Simulation summary

With r²SCAN+U and HSE06, we obtain for tetragonal CuMg₁₄NiO₁₆ (#123) a frequency of the strongest IR mode of 403 cm⁻¹, a maximum IR mode intensity of 9712 km/mol, an IR intensity summed over all modes of 19011 km/mol and a maximum polar LO phonon wavenumber of 706 cm⁻¹.
With r²SCAN+U and HSE06, we obtain for SrZnMn(PO4)2 (P-1) a frequency of the strongest IR mode of 1093 cm⁻¹, a maximum IR mode intensity of 1096 km/mol, an IR intensity summed over all modes of 7945 km/mol and a maximum polar LO phonon wavenumber of 1184 cm⁻¹.